compound; space group; method; density of electronic states g(E) within roughly 0.4 eV on either side of the Fermi level [states/eV per atom]
TiV3Al2C2; P3m1; LDA; 0.506